First-principles data

formula; symmetry; case; theory; result
Mg-Ir-Au compound Mg3IrAu2; P4/mmm; -; r²SCAN; "length of lattice vector a 3.166 Å; unit-cell parameter c 9.886 Å"
Sc-Au-Al compound Sc2AuAl3; R-3m; neutral gold antisite on the scandium site, supercell size: 24 atoms; GGA-PBEsol; N(E) within ~0.4 eV of EF 0.647 states/eV per atom
ThFe2Ge2 (thorium iron germanide); I4/mmm; -; MACE-MPA-0 (machine-learned potential); heat of formation -0.47 eV/atom
Rh-In compound Rh3In4; R-3m; -; optB88-vdW; computed band-gap energy 0.00 eV